| Compound | Functional | Remark | Result |
|---|---|---|---|
| Ir(001) on LaInO3(001) (orthorhombic perovskite structure) | r2SCAN+rVV10 with HSE06 band edges | - | electron barrier height 1.78 eV |
| tetragonal TaO₂(100) contact to cubic AlSb(111)A, fit 2 | r2SCAN+rVV10 with HSE06 band edges | this method failed a lab check: a barrier's change between two metals on one substrate | electron barrier height 0.973 eV; hole barrier height 0.581 eV |
| TiAl on ZnS(110) | r2SCAN with HSE06 band edges | this method failed a lab check: a barrier's change between two contacts on one III–V crystal; this method failed a lab check: a barrier's change between two nitrides or other such compounds on Si or Ge | electron barrier height 0.725 eV; hole barrier height 2.63 eV |
| cubic Ag(100) contact to cubic ScF₃(100) | r2SCAN+rVV10 with HSE06 band edges | this method failed a lab check: a barrier's change between two metals on one substrate | electron barrier height 1.49 eV; hole barrier height 7.30 eV |
| monolayer InSe on TiN(100) | r2SCAN+rVV10 with HSE06 band edges | this method failed a lab check: a barrier's change between two contacts, against spectra | electron barrier height -0.126 eV; hole barrier height 2.54 eV |
| Fm-3m AcH2(111) on Fm-3m MgO(100) | r2SCAN+rVV10 with HSE06 band edges | this method failed a lab check: a barrier's change between two metals on one substrate | electron barrier height 2.38 eV; hole barrier height 4.31 eV |
| Be on InP(110) | r2SCAN with HSE06 band edges | this method failed a lab check: a barrier's change between two contacts on one III–V crystal; this method failed a lab check: a barrier's change between two nitrides or other such compounds on Si or Ge | electron barrier height -0.00770 eV; hole barrier height 1.34 eV |
| Ce(001) bonded to ThO₂(111) | r2SCAN+rVV10 with HSE06 band edges | - | electron barrier height 1.36 eV |